DFT results

Crystal & Case & Method & Remark & Arrhenius activation energy of the reaction from the adsorbed state at 250 °C [eV] & Decadic logarithm of the rate coefficient in s⁻¹ for reaction out of the adsorbed state at 250 °C & log10(k_rev/s⁻¹) at 250 °C & Arrhenius-form activation energy for release of the gaseous product from the surface at 250 °C [eV] & 250 °C desorption rate constant of the gaseous product, as log10(k/s⁻¹) & log10 of the reactive uptake coefficient at 250 °C \\
\hline
amorphous SiO2 surface bearing 4.1 OH groups per nm² & reaction O-H* + Ru(EtCp)2 → O-Ru(EtCp)* + EtCpH (Ru(EtCp)2 = bis(ethylcyclopentadienyl)ruthenium) at a full inhibitor layer of trimethoxy(propyl)silane (bound by Si(nPr)(OMe)3 + H* → SiC5H13O2* + CH4O; 2.8 per nm²), less one molecule per cell,, 1.45 nm² periodic slab, gas held at 10 Pa & transition-state theory on optB88-vdW//r²SCAN+rVV10 & not checked against measurements; one patch of a glass that a learned potential made; the slab has a lower form; with estimated vibrations & 2.19 & -10.0 & 5.2 & 1.40 & 4.2 & -19.7 \\